- RbSnInCl6 in #149: r2SCAN meta-GGA heat of formation -1.51 eV per atom
- In3Ga4P2As5 in #8: r2SCAN meta-GGA bulk elastic modulus 68 GPa